When the aqueous cleavage of the In-O bond of In(OH)2(H2O)-OGa(OH)2(H2O) (a cluster model of an oxide of In, Ga, Zn or Sn, such as IGZO or ITO) by HCl (3 further explicit waters, etchant at 1 mol/L, its parts already together, a path on which the metal first binds the new group) is calculated with PBE0-D3(BJ)/SMD//B3LYP-D4 (remark: this method missed its lab check; the metal has fewer neighbors than in many solids, so may react far more easily than its film; the metal may hold too few waters; ωB97M-V's barriers on metals are below measured ones; forms with a further bridge, which can be much lower, were left out), the ΔG‡(25 °C, largest rise from reactants or any earlier minimum) is 34.5 kJ mol⁻¹ and the log₁₀(k_TST/s⁻¹) per bond (25 °C, [preassociated etchant] = 1 M) is 6.7. When the reaction NCCN* → CCN* + N* on Ir(211) is calculated with RPBE//rev-vdW-DF2 (remark: not checked against measurements), the energy change of the surface reaction, each species adsorbed on its own is -0.79 eV. When the Σ43 (761)[-111] symmetric tilt grain boundary in bcc W is calculated with r2SCAN, the minimum W–W separation is 2.48 Å. When a surface Zr atom (bonded to 6 O, and to O of the adsorbate; 1.7 Å below the adsorbate-free surface's top heavy atom) beside reacted acetic acid (split into C2H3O2 (on Zr) and H (on O)) on monoclinic ZrO2(-111) hydroxylated to 4.5 bridged OH groups/nm² (adsorbed at an areal density of 0.75/nm²) is calculated with r²SCAN ΔSCF on r²SCAN+rVV10 geometries (remark: its lab check passed, but had no case like this; its calibration, in a metal, may not carry over; other products may be lower; less sure for a transition metal in a compound), the Zr 3d5/2 core-electron binding energy (CEBE) from the adsorbate-free substrate's vacuum level on a scale anchored to one measured line is 186.24 eV. We ran r²SCAN ΔSCF on HSE06 geometries on an O atom (bonded to 1 Si at 1.65 Å and 2 Al at 1.84 to 1.94 Å; 0.7 Å into the amorphous SiO2 from the SiO2/Al2O3 interface nearest the channel's upper face) in a stack of Al2O3 on Si(001) with an interfacial SiO2 layer (remark: atoms' shifts narrowly missed their lab check; one small model of the interface) and found that its O 1s XPS chemical shift referenced to the mean line in the interior of the amorphous SiO2 above the channel is 0.83 eV. We ran PBEsol on the O_{i} defect in Al1 Sb1 (F-43m) (net charge -2 e) and found that its O–Sb distance (4th to 6th nearest Sb atoms) is 3.39 Å and its O–Sb stretching force constant for the 4th to 6th nearest Sb atoms is 0.9 eV/Å². When slip by 1/2[1-11] on (110) in MoSi2 (I4/mmm) (between atomic planes 2.26 Å apart) is calculated with r2SCAN (remark: not checked against measurements), the unstable stacking-fault energy, relaxed only along the normal is 2538 mJ/m², the fractional slip displacement at the energy maximum, relaxed only along the plane normal is 0.27 and the ideal shear strength (atoms relaxed only normal to the slip plane) is 32.45 GPa. We ran ωB97M-V//ωB97X-D3(BJ) on gaseous ZnCl (name: zinc monochloride) and found that its cation energy change on optimisation from the neutral molecule's geometry is -0.11 eV and its E(anion//anion) − E(anion//neutral) is -0.23 eV.